Simulation summary

β-MgMoO$_4$ [C2/m, monoclinic], Ga-for-Mg substitution (site 2 of 2), 12.5% Ga doping; HSE06 (remark: doubtful: differences from other cells or methods may come from unequal k-meshes, smearings or other settings); largest local magnetic moment (spin contribution) 0.481 μ_B
AsBePSn [I2$_1$2$_1$2$_1$, orthorhombic], Pb-for-Sn substitution, site fraction 1/10; HISS; theoretical widest DOS gap near the Fermi level E$_F$ 1.574 eV; theoretical energy of the lowest unoccupied state relative to the highest occupied state 1.574 eV
BiGaSe$_3$ [P2$_1$/m, monoclinic], (001) surface, film 20.0 angstroms in thickness; SOGGA; E$_{vac}$ − E$_{CBM}$ 3.92 eV
Ga$_5$NiPdSr [Imm2, orthorhombic], (010) surface, film 14.2 angstroms in thickness; HSE06; WF 3.85 eV
Cu$_2$InSn [Pmmn, orthorhombic]; r²SCAN+D3(BJ); electronic DOS in a window of about ±0.2 eV centered on the Fermi energy 0.318 states/eV per atom
In$_3$S$_4$ [I4$_1$/amd, tetragonal], vanadium-for-In substitution (6-fold site), site fraction 1/12; HSE06 (remark: doubtful: the k-mesh, or the interpolation on it, may be too coarse); total spin moment per cell 1.873 μ_B
FeRu$_8$Sc$_6$Sn$_3$ [Cm, monoclinic], pair in the close arrangement; r2SCAN; closest separation of the Fe atom pair 3.060 angstrom
Tl2HgGeTe4 [I-42m], (100) surface, 8.3 Å film; HISS; E$_{vac}$ − E$_{CBM}$ 4.06 eV